non-crystalline Al2O3 with 7.2 surface OH groups per square nanometer, reaction O-H* + HfCp2Cl2 → O-Hf(C5H5)Cl2* + CpH (HfCp2Cl2 = dichlorobis(cyclopentadienyl)hafnium), supercell area 1.11 nm², p_gas = 10 Pa by transition-state theory on HSE06-D3(BJ)//r2SCAN+rVV10 (remark: r2SCAN+rVV10 missed its lab check on sticking probabilities; one patch of a glass that a learned potential made; the slab has a lower form; with estimated vibrations) -> log10(k/s⁻¹) from the adsorbed state at 250 °C 3.4
amorphous Ga2O3, O atom (neighbours Ga at 1.89 Å (which has 5 O), Ga at 2.05 Å (5 O), Ga at 2.07 Å (4 O), Ga at 2.16 Å (5 O); 3.45 Å from the defect) at an O vacancy (charge +2; the missing O was bonded to 3 Ga; nearest metals Ga at 2.4 Å, Ga at 2.5 Å, Ga at 2.6 Å, Ga at 3.5 Å and Ga at 3.5 Å), 1 eV broadening, energy scale calibrated to ZnO's measured peak by r2SCAN with half a core hole (remark: such values missed their lab check; a learned potential made the glass; includes a lasting rearrangement of the glass) -> leading-edge position of the O K-edge XAS at σ_abs = 0.25 Mb 532.07 eV, centroid energy of the O K-edge absorption spectrum between 528 and 548 eV 539.28 eV, E_peak (O K-edge XAS, peak 1 of 3) 534.3 eV, hν at the 2nd of 3 O K-edge absorption maxima 537.1 eV, O K-edge XANES peak position (peak 3 of 3) 541.2 eV
dissociation of Si(CH3)3(OC(CH3)(CHC(CH3)(O)))* into acac* and Si(CH3)3* on the Ir(111) surface, acac: acetylacetonate by RPBE//rev-vdW-DF2 (remark: the reactant is unbound in this method, so this means little) -> reaction barrier measured from the adsorbed reactant 1.39 eV
SiHCl adsorbed on Mo(110) by rev-vdW-DF2 -> Bader net charge Q_ads -0.49 e, adsorbate-induced work function change, one adsorbate per 1.12 nm² 0.23 eV, upper end of the adsorbate's harmonic vibrational spectrum 1532 cm^-1
amorphous oxide of Ga and Zn in the atomic ratio 5:1, O atom (bonded to 2 Ga and 1 Zn; 3.55 Å from the defect) at interstitial H (charge -1; as H on metal; nearest metals Ga at 1.5 Å, Ga at 1.8 Å, Ga at 3.0 Å, Ga at 3.1 Å and Ga at 3.2 Å) by r²SCAN (remark: not checked against measurements; a learned potential made the glass; usually not the lowest form at this charge; without the cell's charged background, about 0.2 eV higher per unit of positive charge; with the core hole its sign may differ) -> O 1s binding energy shift in the initial-state approximation, relative to the O mean in the pristine film -0.51 eV, initial-state oxygen 1s core-electron binding energy minus that of the same atom without the defect -0.30 eV
PH3 on the Ru/Si-terminated CsCl-type RuSi(110) surface by optB88-vdW//rev-vdW-DF2 (remark: the same calculation in rev-vdW-DF2 missed its lab check on binding energies; some starts fell apart, so it may be short-lived) -> harmonic Gibbs free energy of adsorption at 10 Pa and 200 °C -0.23 eV, harmonic Gibbs free energy of adsorption at 10 Pa and 300 °C -0.01 eV, harmonic Gibbs free energy of adsorption at 10 Pa and 400 °C 0.22 eV
gaseous IrO2H2⁺, cation of: dihydridodioxoiridium by ωB97M-V//ωB97X-D3(BJ) -> spin multiplicity of the ground state 1
amorphous In-Ga-Zn-O (In:Ga:Zn = 5:1:3), In atom (neighbours O at 2.15, 2.15, 2.23, 2.24 and 2.32 Å; nearest metal Ga at 2.98 Å; 2.12 Å from the defect) with the most spin in its sphere at an O vacancy (charge +1; the missing O was bonded to 2 In and 2 Zn; nearest metals Zn at 1.7 Å, In at 2.1 Å, In at 2.2 Å, Zn at 2.9 Å and Zn at 3.4 Å) by LAK on r2SCAN geometries (remark: a learned potential made the glass; the structure isn't a minimum in HSE06; it may ionize in a larger cell; this form is never the stable one in HSE06) -> local s spin magnetization inside the PAW sphere 0.049 electrons, p-projected spin density integrated over the atomic PAW sphere 0.040 electrons, local d spin magnetization in the PAW sphere 0.009 electrons
nickel monoaluminide (Pm-3m), Li diffusion by exchange with a vacancy, substituting for Al, as a complex with a vacant Al site by PBEsol on r2SCAN geometries (remark: the same calculation in r2SCAN missed its lab check; an upper bound) -> diffusion activation energy at constant vacancy concentration 2.08 eV
the gas-phase dissociation (COF)2 → CFCFO + O, parent molecule: oxalyl fluoride by CCSD(T)//ωB97X-D3(BJ) (remark: not checked against measurements; a ground state's spin is unsure) -> BDE at 0 K 7.64 eV
polar orthorhombic (Pca21) ZrO2 with In on 6.25% of the cation sites and compensating vacancies on 1.56% of the O sites, stress-free, one quasi-random Zr30In2O63 cell, uniform polarization reversal with oxygen crossing the cation planes, through Pbcm by HSE06 on r2SCAN+rVV10 geometries -> calculated band gap (at the transition state) 4.82 eV
zinc-blende gallium antimonide (F-43m), W_i center by r2SCAN+rVV10 (remark: this charge state isn't settled) -> QTAIM charge of the W atom with the defect in the +2 charge state 0.43 e